DFT results

Formula & Space group & Case & Functional & Valence band maximum below the vacuum level [eV] \\
\hline
MgSnFeF$_6$ (100) surface & C2 & thickness t = 5.3 Å & r²SCAN & 4.39 \\
HfTiS$_4$ & C2/m & ultrathin sheet, layer count 3 & r2SCAN+rVV10 & 6.40 \\
Sr$_2$LaTe$_3$ & - & (11$\bar{2}$0)-oriented film, around 9 Å thick, {110} surface in the parent cubic setting, substitutional Pb on the outermost Sr sites & r²SCAN & 3.76 \\
Tl$_2$ZnF$_4$ (001) surface & I4/mmm & thickness t = 13.8 Å & HLE16 & 7.44 \\